Simulation summary

crystal	symmetry	case	functional	remark	work function φ [eV]
Nb₂Pt	-	(101) surface slab, around 12 angstroms thick, outermost niobium swapped out for vanadium	r2SCAN	-	4.3
CsInVCl₆(112̄0) slab	P312	9.8 Å slab	r2SCAN+rVV10	not the ground state; doubtful: the cell's symmetry or starting geometry may have kept it from a lower structure	4.9
Nb₆NiCu(100) slab	I4/mmm	4.6 Å slab	HSE06	-	4.4
MgPtAs(110) slab	F4̄3m	10.7 Å slab	HSE06	-	4.3